Simulation summary

[rMS-RPBEl] Rh3Ti5 (#229), point defect Cu_Rh, 1 out of 12 (remark: doubtful: it includes the strain energy of another functional's geometry): substitution energy = 1.60 eV
[GGA-PBEsol] cubic FeBaO3, vanadium atom occupying a Fe lattice site, 1 out of 7: density of states within about 0.4 eV of the Fermi level = 0.234 states/eV per atom, spin polarisation near the Fermi level = -33.01 %, net spin moment of the cell = 21.23 μB, largest spin moment on one atom = 2.784 μB